Calculated properties

compound & symmetry & functional & correction by AFQMC to the cohesive energy [eV per atom] \\
\hline
Be$_2$MgP$_2$ & P$\bar{3}$m1 & AFQMC on cohesion (against r2SCAN) & -0.06 \\